Simulation summary

Bi5Al3Br12 (space group R-3c)
functional: r²SCAN+rVV10
Bader volume averaged over Bi sites: 35.2 Å^3
Bader volume averaged over Al sites: 5.2 Å^3
Bader volume averaged over Br sites: 38.3 Å^3